DFT results

formula, symmetry, case, functional, remark, result
TaInCl6, "R-3m, #166", -, r2SCAN+rVV10, -, calculated minimum vertical gap between the valence and conduction bands 2.49 eV; calculated band gap including spin-orbit coupling 2.39 eV
SrCo2Ge2, I4/mmm, "(001) surface, ending in Ge over 2 Co and, on the other side, ending in Sr over Ge", r2SCAN, -, mean E_surf 1.13 J/m^2; azimuthally averaged mean surface stress (tensile > 0) 0.8 N/m
Ti2PtBa4O10, "Cmce, #64", "(001) surface plane, outermost layer half a layer of O, subsurface TiO2", r2SCAN, -, tensile surface stress τ averaged over in-plane directions 0.4 N/m
L12 Al3Sc, -, dilute solid solution of barium, r2SCAN, it replaces Sc, dissolution energy at saturation 3.03 eV; volume difference relative to the pure host 23.8 Å³ per solute atom
RuSrBa2O6, "I4/m, #87", "(101) surface plane, outermost layer half a layer of O, subsurface Sr", r2SCAN, -, WF 2.77 eV
Zr3GeO, Cmcm, "neutral O vacancy, O-rich", r2SCAN, -, unrelaxed defect formation energy 5.83 eV; total moment difference (final − initial) 0.0 Bohr magnetons
Cu2YbLiP2, "P-3m1, #164", "(10-10) surface plane, outermost layer half a layer of LiYb, subsurface CuP", r2SCAN, -, tensile surface stress τ averaged over in-plane directions 0.7 N/m
SnCdTl2Te4, "I-42m, #121", "(110) surface plane, outermost layer half a layer of Tl, subsurface Te", r2SCAN+rVV10, -, tensile surface stress τ averaged over in-plane directions 0.1 N/m